Computed values

| compound | symmetry | system | measured | method | result |
|---|---|---|---|---|---|
| TiZn2Si | P4/mmm | -1% biaxial strain in the (001) plane | - | rSCAN | calculated band gap E$_g$ 0.00 eV |
| Li6NCl3 | P-3m1 | - | - | DFT-r2SCAN | m$_h$* (harmonic average over directions) 1.233 m_0 |
| TlGa$_4$AlP$_6$ | P3m1 | - | - | r2SCAN+SOC | electron band mass 0.28 m_0 |
| GaN | R3m | under 5 GPa pressure | GaN (P63mc) at ambient pressure: density 6.1 g/cm³ (298 K) | DFT-r2SCAN | lattice parameter along the a axis 3.156 Å; lattice parameter c 38.61 Å; theoretical density 6.262 g/cm³; mean nearest-neighbour distance 1.931 Å; shortest center-to-vertex distance in the Ga coordination polyhedron 1.930 Å; longest Ga–X distance (X = first-shell neighbor) 1.935 Å |
| LaPt$_2$Zn$_2$ | P4/mmm | - | - | MS2 | cell volume per atom 19.2 Å3/atom |
| TiTaPdAl$_3$ | Amm2 | - | - | MACE-MPA-0 (machine-learned potential) | formation energy from the elements -0.43 eV atom⁻¹ |
| Hg$_2$Be$_4$S$_3$Se$_3$ | P3m1 | - | - | SOGGA | bulk modulus K 73 GPa |
| RuSi | P2$_1$/c | - | - | HSE12s | cell volume per atom 12.6 Å3/atom |
| MoVSe$_2$Te$_2$ | P3m1 | - | - | LDA+SOC | calculated band gap E$_g$ 0.00 eV |
| In2AlGaP3As | Cm | +1% biaxial strain in the (010) plane | - | DFT-r2SCAN | strain-induced change in total energy 2.247 meV per atom; average in-plane stress (tensile positive) 1.514 GPa |
| Sc3GaO6 | P-3m1 | - | - | DFT-r2SCAN | cell volume per atom 11.9 Å3/atom |
| B-V$_2$O$_5$ | - | - | V2O5 (Pmmn): band gap 2.4 eV | AM05 | calculated band gap E$_g$ 1.34 eV |
| PdNiAgIn2 | P3m1 | - | - | DFT-PBEsol | elastic tensor component C$_{33}$ 207.0 GPa; elastic tensor component C$_{44}$ 30.77 GPa; polarization-averaged intraband plasma energy 6.201 eV; ab-plane unscreened plasma frequency 6.556 eV; ω$_p$ ∥ c 5.422 eV; direction-averaged resistivity scaling figure of merit (ρ$_{0λ}$) 9.404 10⁻¹⁶ Ω m² |
| Sn$_2$TiTe$_6$ | P$\bar{3}$m1 | - | - | HSE06+D3(BJ) | formation energy from the elements -0.34 eV atom⁻¹ |
| NiZnGa | Amm2 | - | - | r2SCAN+rVV10 | cell volume per atom 14.6 Å3/atom |
| CsAcSe$_2$ | P6$_3$/mmc | - | - | MACE-MPA-0 (machine-learned potential) | cell volume per atom 39.6 Å3/atom |